RbCrCl3 [No. 15] | r²SCAN+U+rVV10 | vibrational free energy at 50 K: 26 meV atom⁻¹ | vibrational free energy at 100 K: 20 meV atom⁻¹ | vibrational free energy at 200 K: -5 meV atom⁻¹ | vibrational free energy at 298 K: -40 meV atom⁻¹ | vibrational free energy at 600 K: -193 meV atom⁻¹ | vibrational free energy at 1000 K: -454 meV atom⁻¹
Nb2Co2AlSb [I-42d] | r²SCAN | vibrational free energy at 50 K: 41 meV atom⁻¹ | vibrational free energy at 100 K: 39 meV atom⁻¹ | vibrational free energy at 200 K: 27 meV atom⁻¹ | vibrational free energy at 298 K: 4 meV atom⁻¹ | vibrational free energy at 600 K: -106 meV atom⁻¹ | vibrational free energy at 1000 K: -311 meV atom⁻¹
YAuSe2 [No. 31] | r²SCAN+rVV10 | vibrational free energy at 50 K: 20 meV atom⁻¹ | vibrational free energy at 100 K: 12 meV atom⁻¹ | vibrational free energy at 200 K: -17 meV atom⁻¹ | vibrational free energy at 298 K: -58 meV atom⁻¹ | vibrational free energy at 600 K: -228 meV atom⁻¹ | vibrational free energy at 1000 K: -513 meV atom⁻¹
TaSb3S8 [R-3m] | r²SCAN+rVV10 | vibrational free energy at 50 K: 34 meV atom⁻¹ | vibrational free energy at 100 K: 30 meV atom⁻¹ | vibrational free energy at 200 K: 11 meV atom⁻¹ | vibrational free energy at 298 K: -18 meV atom⁻¹ | vibrational free energy at 600 K: -149 meV atom⁻¹ | vibrational free energy at 1000 K: -383 meV atom⁻¹
Mg2VF6 [No. 136] | r²SCAN+U | vibrational free energy at 50 K: 58 meV atom⁻¹ | vibrational free energy at 100 K: 57 meV atom⁻¹ | vibrational free energy at 200 K: 49 meV atom⁻¹ | vibrational free energy at 298 K: 32 meV atom⁻¹ | vibrational free energy at 600 K: -56 meV atom⁻¹ | vibrational free energy at 1000 K: -231 meV atom⁻¹
Sr3MgGe2O8 [C2/c] | r²SCAN | vibrational free energy at 50 K: 61 meV atom⁻¹ | vibrational free energy at 100 K: 59 meV atom⁻¹ | vibrational free energy at 200 K: 47 meV atom⁻¹ | vibrational free energy at 298 K: 27 meV atom⁻¹ | vibrational free energy at 600 K: -71 meV atom⁻¹ | vibrational free energy at 1000 K: -257 meV atom⁻¹
C40 TiSi2 [P6222] | r²SCAN | vibrational free energy at 50 K: 51 meV atom⁻¹ | vibrational free energy at 100 K: 50 meV atom⁻¹ | vibrational free energy at 200 K: 42 meV atom⁻¹ | vibrational free energy at 298 K: 25 meV atom⁻¹ | vibrational free energy at 600 K: -68 meV atom⁻¹ | vibrational free energy at 1000 K: -248 meV atom⁻¹
Ba2NbVO6 [No. 139] | r²SCAN+U | vibrational free energy at 50 K: 58 meV atom⁻¹ | vibrational free energy at 100 K: 56 meV atom⁻¹ | vibrational free energy at 200 K: 46 meV atom⁻¹ | vibrational free energy at 298 K: 28 meV atom⁻¹ | vibrational free energy at 600 K: -67 meV atom⁻¹ | vibrational free energy at 1000 K: -248 meV atom⁻¹
Cs3MnO3 [No. 2] | r²SCAN+U | vibrational free energy at 50 K: 36 meV atom⁻¹ | vibrational free energy at 100 K: 30 meV atom⁻¹ | vibrational free energy at 200 K: 8 meV atom⁻¹ | vibrational free energy at 298 K: -25 meV atom⁻¹ | vibrational free energy at 600 K: -167 meV atom⁻¹ | vibrational free energy at 1000 K: -413 meV atom⁻¹
YWN3 [Ama2] | r²SCAN | vibrational free energy at 50 K: 72 meV atom⁻¹ | vibrational free energy at 100 K: 70 meV atom⁻¹ | vibrational free energy at 200 K: 60 meV atom⁻¹ | vibrational free energy at 298 K: 42 meV atom⁻¹ | vibrational free energy at 600 K: -46 meV atom⁻¹ | vibrational free energy at 1000 K: -217 meV atom⁻¹
NbRhSi [No. 62] | r²SCAN | vibrational free energy at 50 K: 45 meV atom⁻¹ | vibrational free energy at 100 K: 43 meV atom⁻¹ | vibrational free energy at 200 K: 31 meV atom⁻¹ | vibrational free energy at 298 K: 9 meV atom⁻¹ | vibrational free energy at 600 K: -97 meV atom⁻¹ | vibrational free energy at 1000 K: -297 meV atom⁻¹
MnH2P2O7 [No. 15] | r²SCAN+U | vibrational free energy at 50 K: 128 meV atom⁻¹ | vibrational free energy at 100 K: 127 meV atom⁻¹ | vibrational free energy at 200 K: 120 meV atom⁻¹ | vibrational free energy at 298 K: 107 meV atom⁻¹ | vibrational free energy at 600 K: 41 meV atom⁻¹ | vibrational free energy at 1000 K: -92 meV atom⁻¹